DFT results

According to DFT (r2SCAN), interstitial Ca in wurtzite BeO [P63mc] (in the lowest form on its migration path) (remark: depends on the cell's size; not checked against measurements) has an algebraically smallest eigenvalue of Pij, the elastic dipole tensor, in the +2 charge state with EF at the valence-band edge (positive if the crystal expands) of 27.8 eV, an intermediate principal value of the elastic dipole tensor (positive = expansive) for charge state +2, Fermi level at the VBM of 30.0 eV and a largest elastic dipole eigenvalue at charge +2, Fermi energy at the valence-band maximum (positive if the lattice expands) of 41.5 eV.
At the hybrid DFT (HSE06) level, a S–H defect pair (S_O–Hᵢ) in α-quartz silicon dioxide [P3₂21] (in its lowest form at each charge) (remark: not checked against measurements) shows an algebraically smallest eigenvalue of Pij, the elastic dipole tensor, in the +1 charge state with EF at the valence-band edge (positive if the crystal expands) of 0.6 eV, an intermediate principal value of the elastic dipole tensor (positive = expansive) for charge state +1, Fermi level at the VBM of 2.1 eV and a largest elastic dipole eigenvalue at charge +1, Fermi energy at the valence-band maximum (positive if the lattice expands) of 8.1 eV.
At the DFT (r2SCAN) level, a P–Sn defect pair (P_In–Sn_In) in ZB indium(III) phosphide (in its lowest form at each charge) (remark: the pair may not be bound) shows an algebraically smallest eigenvalue of Pij, the elastic dipole tensor, in the +3 charge state with EF at the valence-band edge (positive if the crystal expands) of -3.5 eV, an intermediate principal value of the elastic dipole tensor (positive = expansive) for charge state +3, Fermi level at the VBM of -3.3 eV and a largest elastic dipole eigenvalue at charge +3, Fermi energy at the valence-band maximum (positive if the lattice expands) of -3.0 eV.
At the DD-r2SCAN level, a Hf–O defect pair (Hf_Al–Oᵢ) in α-aluminium oxide (in its lowest form at each charge) (remark: the supercell may bias an open shell's anisotropy; not checked against measurements) shows an algebraically smallest eigenvalue of Pij, the elastic dipole tensor, in the +2 charge state with EF at the valence-band edge (positive if the crystal expands) of 26.9 eV, an intermediate principal value of the elastic dipole tensor (positive = expansive) for charge state +2, Fermi level at the VBM of 28.2 eV and a largest elastic dipole eigenvalue at charge +2, Fermi energy at the valence-band maximum (positive if the lattice expands) of 46.8 eV.
At the hybrid DFT (HSE06) level, a Ti–O defect pair (Ti_Zr–Oᵢ) in monoclinic zirconium oxide (in its lowest form at each charge) (remark: not checked against measurements) shows an algebraically smallest eigenvalue of Pij, the elastic dipole tensor, in the -2 charge state with EF at the valence-band edge (positive if the crystal expands) of -8.4 eV, an intermediate principal value of the elastic dipole tensor (positive = expansive) for charge state -2, Fermi level at the VBM of -1.9 eV and a largest elastic dipole eigenvalue at charge -2, Fermi energy at the valence-band maximum (positive if the lattice expands) of -0.3 eV.
At the hybrid DFT (HSE06) level, a Ga–S defect pair (Ga_As–S_As) in zinc-blende gallium(III) arsenide [F4̄3m] (in its lowest form at each charge) shows an algebraically smallest eigenvalue of Pij, the elastic dipole tensor, in the -1 charge state with EF at the valence-band edge (positive if the crystal expands) of 0.7 eV, an intermediate principal value of the elastic dipole tensor (positive = expansive) for charge state -1, Fermi level at the VBM of 1.3 eV and a largest elastic dipole eigenvalue at charge -1, Fermi energy at the valence-band maximum (positive if the lattice expands) of 1.9 eV.
According to DD-r2SCAN, a Be–Ti defect pair (Be_Al–Ti_Al) in wurtzite aluminium nitride [P6₃mc] (in its lowest form at each charge) (remark: not checked against measurements) has an algebraically smallest eigenvalue of Pij, the elastic dipole tensor, in the -1 charge state with EF at the valence-band edge (positive if the crystal expands) of -9.1 eV, an intermediate principal value of the elastic dipole tensor (positive = expansive) for charge state -1, Fermi level at the VBM of 6.2 eV and a largest elastic dipole eigenvalue at charge -1, Fermi energy at the valence-band maximum (positive if the lattice expands) of 8.1 eV.
According to DFT (r2SCAN), Pt incorporated on the Sn sublattice in rutile stannic oxide [P4₂/mnm] (in its lowest form at each charge) (remark: not checked against measurements) has a lowest principal elastic dipole moment at charge 0 (positive sign: defect expands the lattice) of -5.1 eV, an intermediate principal elastic dipole component, charge 0 (sign convention: positive = expansive) of -4.1 eV and a P1 in the 0 charge state (elastic dipole principal values ordered P1 ≥ P2 ≥ P3, positive for dilatation of the crystal) of -3.5 eV.